Computed values

We ran r2SCAN meta-GGA on Pt2SnSi2 (P63/mmc, no. 194) and found that its states at Fermi level with spin-orbit coupling is 0.26 per eV per atom.
We ran r²SCAN+U on LiAc2MnO6 (Fm-3m, no. 225) and found that its states at Fermi level with spin-orbit coupling is 0.68 per eV per atom.
We ran r2SCAN meta-GGA on Ca2Ir12Si7 (P-6) and found that its states at Fermi level with spin-orbit coupling is 0.30 per eV per atom and its cohesive energy with spin-orbit coupling is 6.16 eV/atom.
We ran r2SCAN meta-GGA on Mg3Ir3Cu2B (P-62m, no. 189) and found that its states at Fermi level with spin-orbit coupling is 0.36 per eV per atom and its cohesive energy with spin-orbit coupling is 4.59 eV/atom.
When CaZrAu2Ga2 (P-6m2) is calculated with r2SCAN meta-GGA, the states at Fermi level with spin-orbit coupling is 0.23 per eV per atom.
We ran r2SCAN meta-GGA on Ti2WZn (P4/mmm, no. 123) and found that its states at Fermi level with spin-orbit coupling is 0.81 per eV per atom and its cohesive energy with spin-orbit coupling is 4.72 eV/atom.
When Ni5ZnSb (P4/mmm) is calculated with r2SCAN meta-GGA, the states at Fermi level with spin-orbit coupling is 0.62 per eV per atom.
When Au2InGaTe4 (I-42m, no. 121) is calculated with r²SCAN+rVV10, the states at Fermi level with spin-orbit coupling is 0.03 per eV per atom.
When Sc2Cu2Sn (Cmmm, no. 65) is calculated with r2SCAN meta-GGA, the states at Fermi level with spin-orbit coupling is 0.80 per eV per atom.
We ran r2SCAN meta-GGA on TaFe4Ni (F-43m, no. 216) and found that its states at Fermi level with spin-orbit coupling is 0.48 per eV per atom and its cohesive energy with spin-orbit coupling is 5.06 eV/atom.
We ran r2SCAN meta-GGA on LaPtCu (P-6m2, no. 187) and found that its states at Fermi level with spin-orbit coupling is 0.60 per eV per atom and its cohesive energy with spin-orbit coupling is 5.07 eV/atom.
We ran r2SCAN meta-GGA on Mn3Ir (P21/m, no. 11) and found that its states at Fermi level with spin-orbit coupling is 0.53 per eV per atom and its cohesive energy with spin-orbit coupling is 4.36 eV/atom.